First-principles data

crystal  system  functional  d(Mn–Si) [Å]  center-to-ligand d_min(Mn–C) [Å]  maximum centre-to-ligand Mn–C distance [Å]  narrowest C–Mn–C angle [°]  largest C–Mn–C bond angle [°]  minimum bond angle θ(C–Mn–Si) [°]
gaseous Mn(SiH3)(CO)4  name: tetracarbonyl(silyl)manganese  ωB97X-D3(BJ)  2.368  1.800  1.852  91  164  82